When Ca4SmO10B3 (Cm) is calculated with r²SCAN, the second-order elastic constant C11 is 172 GPa, the second-order elastic constant C12 is 68.4 GPa, the second-order elastic constant C13 is 85.5 GPa, the second-order elastic constant C22 is 175 GPa, the second-order elastic constant C23 is 70.5 GPa and the second-order elastic constant C33 is 167 GPa.

When Ca2Sn (Pnma) is calculated with r²SCAN, the second-order elastic constant C44 is 20.4 GPa, the second-order elastic constant C55 is 19.3 GPa and the second-order elastic constant C66 is 29.1 GPa.

We ran r2SCAN+rVV10 on monoclinic GaTlS2 and found that its second-order elastic constant C44 is 4.7 GPa, its second-order elastic constant C55 is 4.8 GPa, its second-order elastic constant C66 is 34.1 GPa, its second-order elastic constant C15 is -0.1 GPa, its second-order elastic constant C25 is -0.2 GPa and its second-order elastic constant C35 is -0.6 GPa.

We ran r²SCAN on intermetallic ScZr3Mn8 (Cm) and found that its second-order elastic constant C44 is 71.1 GPa, its second-order elastic constant C55 is 70.3 GPa, its second-order elastic constant C66 is 69.6 GPa, its second-order elastic constant C15 is 8.3 GPa, its second-order elastic constant C25 is -3.2 GPa and its second-order elastic constant C35 is -0.2 GPa.

When tungsten manganese phosphide (WMn2P12) (C2/c) is calculated with r²SCAN, the second-order elastic constant C44 is 123 GPa, the second-order elastic constant C55 is 155 GPa, the second-order elastic constant C66 is 137 GPa, the second-order elastic constant C15 is 10.5 GPa, the second-order elastic constant C25 is 11.3 GPa and the second-order elastic constant C35 is -7.2 GPa.

When zincblende BeS is calculated with r²SCAN, the second-order elastic constant C11 is 165 GPa, the second-order elastic constant C12 is 63.8 GPa and the second-order elastic constant C44 is 87.2 GPa.

When intermetallic Ta6CoRu5 (C2/m) is calculated with r²SCAN, the second-order elastic constant C11 is 386 GPa, the second-order elastic constant C12 is 199 GPa, the second-order elastic constant C13 is 195 GPa, the second-order elastic constant C22 is 368 GPa, the second-order elastic constant C23 is 191 GPa and the second-order elastic constant C33 is 386 GPa.

We ran r2SCAN+U on barium cobalt titanium oxide (Ba2CoTiO6) (C2/m) and found that its second-order elastic constant C44 is 24.4 GPa, its second-order elastic constant C55 is 45.9 GPa, its second-order elastic constant C66 is 61.2 GPa, its second-order elastic constant C15 is 7.0 GPa, its second-order elastic constant C25 is 4.7 GPa and its second-order elastic constant C35 is 8.0 GPa.

When tantalum cobalt phosphide (Ta4CoP) (P4/mcc) is calculated with r²SCAN, the second-order elastic constant C11 is 412 GPa, the second-order elastic constant C12 is 154 GPa, the second-order elastic constant C13 is 147 GPa, the second-order elastic constant C33 is 405 GPa, the second-order elastic constant C44 is 120 GPa and the second-order elastic constant C66 is 133 GPa.

When intermetallic HfRhAu2 (Pmmn) is calculated with r²SCAN, the second-order elastic constant C44 is 64.9 GPa, the second-order elastic constant C55 is 57.4 GPa and the second-order elastic constant C66 is 23.5 GPa.

When C9H9NO4 (P-1) is calculated with r2SCAN+rVV10, the second-order elastic constant C45 is 1.3 GPa, the second-order elastic constant C46 is 0.6 GPa and the second-order elastic constant C56 is -0.3 GPa.

We ran r2SCAN+rVV10 on Eu4Bi3 (I-43d) and found that its second-order elastic constant C11 is 85.1 GPa, its second-order elastic constant C12 is 17.8 GPa and its second-order elastic constant C44 is 20.6 GPa.

We ran r²SCAN on cesium magnesium hydride (Cs3MgH5) (I4/mcm) and found that its second-order elastic constant C11 is 20.6 GPa, its second-order elastic constant C12 is 6.5 GPa, its second-order elastic constant C13 is 8.2 GPa, its second-order elastic constant C33 is 24.1 GPa, its second-order elastic constant C44 is 10.0 GPa and its second-order elastic constant C66 is 9.1 GPa.

When ruthenium boride (RuB) (P-6m2) is calculated with r²SCAN, the second-order elastic constant C11 is 565 GPa, the second-order elastic constant C12 is 192 GPa, the second-order elastic constant C13 is 168 GPa, the second-order elastic constant C33 is 764 GPa and the second-order elastic constant C44 is 169 GPa.

When C20H20S2 (P-1) is calculated with r2SCAN+rVV10, the second-order elastic constant C11 is 16.5 GPa, the second-order elastic constant C12 is 7.6 GPa, the second-order elastic constant C13 is 11.8 GPa, the second-order elastic constant C22 is 17.7 GPa, the second-order elastic constant C23 is 12.7 GPa and the second-order elastic constant C33 is 16.3 GPa.

When intermetallic WNi4Pt5 (P4/mmm) is calculated with r²SCAN, the second-order elastic constant C11 is 406 GPa, the second-order elastic constant C12 is 146 GPa, the second-order elastic constant C13 is 193 GPa, the second-order elastic constant C33 is 316 GPa, the second-order elastic constant C44 is 138 GPa and the second-order elastic constant C66 is 85.9 GPa.

We ran r2SCAN+U on yttrium chromium titanium oxide (YCrTiO5) (Pbam) and found that its second-order elastic constant C44 is 83.4 GPa, its second-order elastic constant C55 is 89.8 GPa and its second-order elastic constant C66 is 87.9 GPa.

We ran r²SCAN on intermetallic Rh2CuGa (Fm-3m) and found that its second-order elastic constant C11 is 281 GPa, its second-order elastic constant C12 is 184 GPa and its second-order elastic constant C44 is 121 GPa.

When intermetallic Ba3SrAg4 (Pm) is calculated with r²SCAN, the second-order elastic constant C44 is 14.0 GPa, the second-order elastic constant C55 is 12.4 GPa, the second-order elastic constant C66 is 15.7 GPa, the second-order elastic constant C15 is 0.2 GPa, the second-order elastic constant C25 is 0.2 GPa and the second-order elastic constant C35 is -0.8 GPa.

When NbO (Pm-3m) is calculated with r²SCAN, the second-order elastic constant C11 is 565 GPa, the second-order elastic constant C12 is 108 GPa and the second-order elastic constant C44 is 123 GPa.

We ran r2SCAN+rVV10 on MnCr4Te8 (R-3m) and found that its second-order elastic constant C11 is 78.0 GPa, its second-order elastic constant C12 is 27.7 GPa, its second-order elastic constant C13 is 29.9 GPa, its second-order elastic constant C33 is 52.4 GPa, its second-order elastic constant C44 is 21.7 GPa and its second-order elastic constant C14 is -6.4 GPa.

When C8H16N2O6Zn (P21/c) is calculated with r2SCAN+rVV10, the second-order elastic constant C44 is 11.0 GPa, the second-order elastic constant C55 is 12.5 GPa, the second-order elastic constant C66 is 18.7 GPa, the second-order elastic constant C15 is -11.2 GPa, the second-order elastic constant C25 is -5.8 GPa and the second-order elastic constant C35 is -6.2 GPa.

When zirconium niobium carbide (ZrNb5C5) (C2/m) is calculated with r²SCAN, the second-order elastic constant C11 is 500 GPa, the second-order elastic constant C12 is 118 GPa, the second-order elastic constant C13 is 162 GPa, the second-order elastic constant C22 is 544 GPa, the second-order elastic constant C23 is 114 GPa and the second-order elastic constant C33 is 501 GPa.

When intermetallic Ti3CuGa2 (Cmmm) is calculated with r²SCAN, the second-order elastic constant C44 is 107 GPa, the second-order elastic constant C55 is 110 GPa and the second-order elastic constant C66 is 82.6 GPa.

When intermetallic Zr3RhAu2Zn3 (P-62m) is calculated with r²SCAN, the second-order elastic constant C11 is 234 GPa, the second-order elastic constant C12 is 109 GPa, the second-order elastic constant C13 is 111 GPa, the second-order elastic constant C33 is 156 GPa and the second-order elastic constant C44 is 59.3 GPa.

When CrV2Se6 (C2/m) is calculated with r2SCAN+rVV10, the second-order elastic constant C44 is 26.0 GPa, the second-order elastic constant C55 is 28.0 GPa, the second-order elastic constant C66 is 19.4 GPa, the second-order elastic constant C15 is 10.9 GPa, the second-order elastic constant C25 is 4.8 GPa and the second-order elastic constant C35 is 22.3 GPa.

When Y6As3P2Te (C2/m) is calculated with r²SCAN, the second-order elastic constant C11 is 186 GPa, the second-order elastic constant C12 is 28.5 GPa, the second-order elastic constant C13 is 32.6 GPa, the second-order elastic constant C22 is 155 GPa, the second-order elastic constant C23 is 63.3 GPa and the second-order elastic constant C33 is 149 GPa.

When C17H20F2N4O3S (P1) is calculated with r2SCAN+rVV10, the second-order elastic constant C45 is 4.1 GPa, the second-order elastic constant C46 is -3.5 GPa and the second-order elastic constant C56 is -1.4 GPa.

We ran r²SCAN on intermetallic Ca2Pd3 (Immm) and found that its second-order elastic constant C44 is 18.6 GPa, its second-order elastic constant C55 is 14.4 GPa and its second-order elastic constant C66 is 41.0 GPa.

When Mg2Rh2In3 (C2/m) is calculated with r²SCAN, the second-order elastic constant C44 is 58.1 GPa, the second-order elastic constant C55 is 27.1 GPa, the second-order elastic constant C66 is 33.3 GPa, the second-order elastic constant C15 is 0.9 GPa, the second-order elastic constant C25 is 1.7 GPa and the second-order elastic constant C35 is 21.2 GPa.

When (C2H6OS)(CHBr3) (Cc) is calculated with r2SCAN+rVV10, the second-order elastic constant C11 is 19.2 GPa, the second-order elastic constant C12 is 6.3 GPa, the second-order elastic constant C13 is 11.3 GPa, the second-order elastic constant C22 is 13.9 GPa, the second-order elastic constant C23 is 7.1 GPa and the second-order elastic constant C33 is 11.2 GPa.

When IrY4TeSe2 (P2/m) is calculated with r2SCAN+rVV10, the second-order elastic constant C11 is 116 GPa, the second-order elastic constant C12 is 43.3 GPa, the second-order elastic constant C13 is 43.4 GPa, the second-order elastic constant C22 is 124 GPa, the second-order elastic constant C23 is 54.2 GPa and the second-order elastic constant C33 is 106 GPa.